DFT results

Compound & Space group & Theory & Result \\
\hline
MnCoB₂ & Pmc2₁, #26 & r2SCAN & lightness in the CIE L*a*b* color space 80; a* coordinate in CIELAB color space 0.00; CIELAB yellow-blue coordinate b* 7; C*_ab 7 \\
Zr4PdAs & P4/mcc & r2SCAN & intensity reflection coefficient at 450 nm 50 %; intensity reflection coefficient at 550 nm 57 %; intensity reflection coefficient at 633 nm 58 %; intensity reflection coefficient at 650 nm 58 % \\
La₂NiGa₃ & Fmmm, #69 & r2SCAN & spectral position of the reflectivity minimum 600 nm; R_min at the reflectivity dip 43 % \\
CuAuAl₂S₄ & I4̄2m, #121 & r2SCAN & first-order pressure coefficient of the electronic gap 52.5 meV/GPa; theoretical band gap volume deformation potential -4.51 eV; theoretical a_V (lowest direct gap) -4.51 eV; inverse volume compressibility 86.0 GPa \\